DFT results

## Ga₃CuP₂Se₂ (P-4m2)
r2SCAN meta-GGA results
remark: signs depend on the cell's orientation
r51 (electronic contribution): -2.61 pm/V
r13 (electronic contribution): -2.73 pm/V

## Si₂Se₃S (Cm)
r²SCAN and r²SCAN+rVV10 results
remark: signs depend on the cell's orientation
r11 (electronic contribution): 0.51 pm/V
r51 (electronic contribution): 0.03 pm/V
r53 (electronic contribution): 0.00 pm/V
r13 (electronic contribution): 0.03 pm/V
r62 (electronic contribution): 0.00 pm/V
r42 (electronic contribution): 0.01 pm/V

## CaMg2WN4 (Pmn21)
r2SCAN meta-GGA results
remark: signs depend on the cell's orientation
r13 (electronic contribution): -0.85 pm/V
r51 (electronic contribution): -0.84 pm/V
r33 (electronic contribution): 0.53 pm/V
r42 (electronic contribution): -0.54 pm/V
r23 (electronic contribution): -0.57 pm/V

## MgCu₂SiSe₄ (I-42m)
r2SCAN meta-GGA results
remark: signs depend on the cell's orientation
r41 (electronic contribution): 1.23 pm/V
r63 (electronic contribution): 1.36 pm/V